Calculated properties

| Crystal | Symmetry | Theory | ΔEf [eV atom⁻¹] |
|---|---|---|---|
| trigonal Rb3LiZn2F8 | P-3m1 | DFT (r2SCAN) | -2.80 |
| monoclinic Y2TeO6 | P21/c | DFT (r2SCAN) | -2.72 |
| Zr6Rh2N | P21/c | DFT (r2SCAN) | -0.81 |
| orthorhombic Y2RhCu3 | Fmmm | DFT (r2SCAN) | -0.37 |
| Sc6Ge2BiTe3 | C2/m | DFT (r2SCAN) | -1.16 |
| MgAg2Au | I-4m2 | DFT (r2SCAN) | -0.26 |
| monoclinic C11H14N2O | C2/c | r2SCAN+rVV10 | -0.11 |
| rhombohedral Y8Au3Te4Se | R-3m | r2SCAN+rVV10 | -1.36 |
| trigonal Rb2Bi2Ga2O7 | P-3m1 | DFT (r2SCAN) | -1.73 |
| rhombohedral Tl3Bi3PuS8 | R-3m | r2SCAN+rVV10 | -0.74 |
| orthorhombic LiScPu2O8 | Cmmm | r2SCAN+U | -2.79 |
| monoclinic NaSrMnBr5 | C2/c | r2SCAN+U+rVV10 | -1.73 |